Calculated properties

MnSb(10-10)/NbAs(001) stack by r2SCAN+rVV10 (remark: the work of separation and contact potential missed their lab checks) -> work of separation 0.67 J/m^2, ΔΦ (MnSb relative to NbAs) 0.23 eV
TaN(10-10) (P-62m)/NdB6(111) stack by r2SCAN+rVV10 -> work of separation 3.24 J/m^2, minimum atom–atom distance between film and substrate 2.23 Å, ΔΦ (TaN relative to NdB6) 0.47 eV
NbAs(001)/t-ZrO2(001) stack by r2SCAN+rVV10 (remark: this method failed a lab check: work of separation) -> work of separation 1.75 J/m^2
K2HgO2(001)/Cu3VSe4(100) stack by r2SCAN+rVV10 -> work of separation 0.57 J/m^2, interfacial dipole energy -2.42 eV
ThTe(111)/rhombohedral Al2O3(0001) stack by r2SCAN+rVV10 (remark: this method failed a lab check: work of separation) -> work of separation 1.65 J/m^2
GaP(100)/BiInO3(100) stack by r2SCAN+rVV10 -> work of separation 1.20 J/m^2, interfacial dipole energy 0.34 eV
cubic GeTe(100)/SiC2N4(100) stack by r2SCAN+rVV10 -> work of separation 0.15 J/m^2, minimum atom–atom distance between film and substrate 3.37 Å, interfacial dipole energy 0.19 eV
Cmc21 SrBi2Ta2O9(100) on P-31m PbSb2O6(10-12) by r2SCAN+rVV10 -> work of separation 1.06 J/m^2, interfacial dipole energy -2.66 eV
P63/mmc Tb(10-10) on F-43m GaAs(100) by r2SCAN+rVV10 (remark: this method failed a lab check: work of separation) -> work of separation 2.60 J/m^2
TaAs(001)/SnO2(100) stack by r2SCAN+rVV10 (remark: this method failed a lab check: work of separation) -> work of separation 2.07 J/m^2
Pm-3m SrTl(110) on I41md NbP(001) by r2SCAN+rVV10 (remark: the work of separation and contact potential missed their lab checks) -> work of separation 1.42 J/m^2, ΔΦ (SrTl relative to NbP) -1.47 eV
P-4m2 InGaSb2(100) [zincblende (110)] on Fd-3m C(110) by r2SCAN+rVV10 -> work of separation 2.31 J/m^2, interfacial dipole energy -1.81 eV